Calculated properties

| Compound | System | Functional | Remark | Nuclear quadrupole coupling constant C_Q of ¹⁷O [MHz] |
|---|---|---|---|---|
| amorphous InGaZnO4 | O atom (bonded to 1 In, 1 Ga and 2 Zn; 3.75 Å from the defect) at an O vacancy (charge 0; the missing O was bonded to 3 In and 1 Ga; nearest metals In at 1.9 Å, In at 2.0 Å, In at 2.5 Å, Ga at 2.5 Å and Ga at 2.9 Å) | LAK on r2SCAN geometries | such values missed their lab check; a learned potential made the glass | 2.89 |